Computed values

PBE predicts that a Nb2WMo2(110) slab (space group No. 12) (12.7 Å film) has a mean density of states in a window of roughly ±0.2 eV centred on E_F of 0.775 states/eV per atom.

LDA predicts that a SrGaAl(11-20) slab (space group No. 187) (8.7 Å film) has a mean density of states in a window of roughly ±0.2 eV centred on E_F of 0.753 states/eV per atom.

r2SCAN predicts that a L10 PdZn(101) slab (space group No. 123) (8.9 Å film) (remark: doubtful) has a mean density of states in a window of roughly ±0.2 eV centred on E_F of 0.289 states/eV per atom.

PBE gives the (010) surface of PtCuSn2 (space group Pnnm) (3.6 Å film) a mean density of states in a window of roughly ±0.2 eV centred on E_F of 0.444 states/eV per atom.

r2SCAN predicts that a TiMoCo(010) slab (space group No. 46) (8.8 Å film) has a mean density of states in a window of roughly ±0.2 eV centred on E_F of 1.125 states/eV per atom.

PBEsol gives a (001) surface slab of Au3Ag2 (about 7 Å thick ({110} on the underlying cubic axes), with Cu for the outermost Ag) a mean density of states in a window of roughly ±0.2 eV centred on E_F of 0.308 states/eV per atom.

PBE predicts that a TaNbAsP(010) slab (space group No. 44) (5.1 Å film) has a mean density of states in a window of roughly ±0.2 eV centred on E_F of 0.898 states/eV per atom.

PBEsol gives a (001) surface slab of ThN (thorium mononitride) (about 13 Å thick, with Y for the outermost Th) a mean density of states in a window of roughly ±0.2 eV centred on E_F of 0.218 states/eV per atom.

PW91 gives a (100) film of AgCuIn4 (about 10 Å thick, with Sn for the outermost In) a mean density of states in a window of roughly ±0.2 eV centred on E_F of 0.486 states/eV per atom.

PBEsol gives a (100) surface slab of FeAs2 (iron diarsenide) (about 10 Å thick, with Bi for the outermost As) a mean density of states in a window of roughly ±0.2 eV centred on E_F of 0.654 states/eV per atom, a spin polarization near the Fermi level of -14.14 % and a max. atomic spin moment m_s of 1.284 Bohr magnetons.

PBE predicts that the (10-10) surface of TiCrSe2 (space group P-3m1) (9.5 Å film) has a mean density of states in a window of roughly ±0.2 eV centred on E_F of 0.577 states/eV per atom, a spin polarization near the Fermi level of 20.63 % and a max. atomic spin moment m_s of 3.434 Bohr magnetons.

r2SCAN gives a Cr3Se4(001) slab (space group No. 12) (16.8 Å film) a mean density of states in a window of roughly ±0.2 eV centred on E_F of 0.262 states/eV per atom, a spin polarization near the Fermi level of 99.15 % and a max. atomic spin moment m_s of 3.657 Bohr magnetons.

PBEsol+SOC gives rock salt aluminum arsenide (space group No. 225) a mean density of states in a window of roughly ±0.2 eV centred on E_F of 0.393 states/eV per atom and a mean Fermi speed of 7.374 10⁵ m/s.

optB86b-vdW predicts that a Ru2Si(001) slab (space group No. 62) (3.7 Å film) has a mean density of states in a window of roughly ±0.2 eV centred on E_F of 0.856 states/eV per atom.

LDA gives a C54 titanium disilicide(001) slab (space group No. 70) (4.3 Å film) a mean density of states in a window of roughly ±0.2 eV centred on E_F of 0.795 states/eV per atom.

PBEsol gives an Al2Cu(001) slab (space group No. 12) (9.0 Å film) a mean density of states in a window of roughly ±0.2 eV centred on E_F of 0.343 states/eV per atom.

PW91 predicts that a (100) film of Ba4Sr (about 11 Å thick ({210} on the underlying cubic axes)) has a mean density of states in a window of roughly ±0.2 eV centred on E_F of 1.348 states/eV per atom.

LDA predicts that a CoNiAl2(110) slab (space group No. 123) (6.1 Å film) has a mean density of states in a window of roughly ±0.2 eV centred on E_F of 0.626 states/eV per atom and a max. atomic spin moment m_s of 0.002 Bohr magnetons.

PBE predicts that a TiVO4(100) slab (space group No. 119) (7.5 Å film) has a mean density of states in a window of roughly ±0.2 eV centred on E_F of 0.330 states/eV per atom, a spin polarization near the Fermi level of 78.20 % and a max. atomic spin moment m_s of 0.798 Bohr magnetons.

PBEsol gives a free-standing 2D crystal of 1T-titanium diselenide (4 layers) a mean density of states in a window of roughly ±0.2 eV centred on E_F of 0.308 states/eV per atom.

LDA predicts that a Ta2NbC3(001) slab (space group No. 71) (4.8 Å film) has a mean density of states in a window of roughly ±0.2 eV centred on E_F of 0.725 states/eV per atom.

r2SCAN predicts that the (110) surface of TiCo2Hg (space group Fm-3m) (6.4 Å film) has a mean density of states in a window of roughly ±0.2 eV centred on E_F of 0.826 states/eV per atom.

LDA gives TaMoSe4 (space group No. 8) a mean density of states in a window of roughly ±0.2 eV centred on E_F of 0.584 states/eV per atom.

r2SCAN predicts that a (11-20) surface slab of Si3C (about 8 Å thick, with Ge for the outermost Si) has a mean density of states in a window of roughly ±0.2 eV centred on E_F of 0.246 states/eV per atom.

LDA gives Ti2MoAl (space group No. 225) a mean density of states in a window of roughly ±0.2 eV centred on E_F of 0.686 states/eV per atom and a mean Fermi speed of 3.258 10⁵ m/s.

PW91 gives a (0001) surface slab of Sb (antimony) (about 7 Å thick, with Sn for the outermost Sb) a mean density of states in a window of roughly ±0.2 eV centred on E_F of 0.783 states/eV per atom.

PBE+D3(BJ) gives a free-standing 2D crystal of TaSn2S5Se (space group No. 8) (1 layer) a mean density of states in a window of roughly ±0.2 eV centred on E_F of 0.213 states/eV per atom.

PBE predicts that an Au3In(100) slab (space group No. 59) (7.1 Å film) has a mean density of states in a window of roughly ±0.2 eV centred on E_F of 0.439 states/eV per atom.

r2SCAN gives a Ta3WN4(100) slab (space group No. 44) (5.8 Å film) a mean density of states in a window of roughly ±0.2 eV centred on E_F of 0.506 states/eV per atom.

PBEsol predicts that the (010) surface plane of MoGe2 (molybdenum digermanide) (space group No. 62) (3.5 Å film) has a mean density of states in a window of roughly ±0.2 eV centred on E_F of 0.658 states/eV per atom.

LDA predicts that an IrPtGe2(100) slab (space group No. 31) (7.3 Å film) has a mean density of states in a window of roughly ±0.2 eV centred on E_F of 0.567 states/eV per atom.

PBE gives TiN (titanium nitride) a mean density of states in a window of roughly ±0.2 eV centred on E_F of 0.406 states/eV per atom and a mean Fermi speed of 7.271 10⁵ m/s.